First-principles data

Compound & Theory & Remark & Ec − EF at the interface [eV] & EF − Ev at the interface [eV] \\
\hline
P6₃/mmc Nd(0001) on a P4̄m2 InGaP₂(100) [zincblende (110)] substrate & r2SCAN+rVV10 with HSE06 band edges & this method failed a lab check: a barrier's change between two metals on one substrate; 4f levels left out & 0.72 & 1.06 \\